the gas-phase dissociative ionization e⁻ + furan → C4H3O (SMILES [c]1ccoc1) + H⁺ + 2 e⁻ was studied in B2GP-PLYP-D3(BJ)//ωB97X-D3(BJ) (remark: this method's mean absolute error is over its lab check's limit), where its thermodynamic threshold energy at 0 K equals 18.67 eV.

Within r²SCAN, an O atom (bonded to 4 Ga; to 3 Ga without the defect; 3.70 Å from the defect) at an O vacancy holding one H (charge +1; as H on metal; the missing O was bonded to 3 Ga; nearest metals Ga at 1.7 Å, Ga at 1.8 Å, Ga at 2.2 Å, Ga at 3.5 Å and Ga at 3.5 Å) in amorphous gallium-zinc oxide (5:1 Ga:Zn) (remark: not checked against measurements; a learned potential made the glass; without the cell's charged background, about 0.2 eV higher per unit of positive charge; with the core hole its sign may differ) is found to have a ΔEB(O 1s, initial state) with respect to the pristine-film O average of 0.20 eV and an O 1s binding energy shift without final-state effects, relative to the same atom in the absence of the defect of -0.02 eV.